Calculations on Mg2Hg3S5 [Imm2, #44] with SevenNet-l3i5 (machine-learned potential) yield a ΔHf of -0.6 eV per atom.

With SCAN, we obtain for Hf2ZrNb3N6 [P3m1] (remark: doubtful: it includes the strain energy of another functional's geometry) a ΔHf of -1.6 eV per atom.

With DFT-PBE, we obtain for Co4GePt [P-6m2, #187] a ΔHf of 0.0 eV per atom.

With revPBE+D3(BJ), we obtain for cubic cesium lead tribromide a ΔHf of -1.5 eV per atom.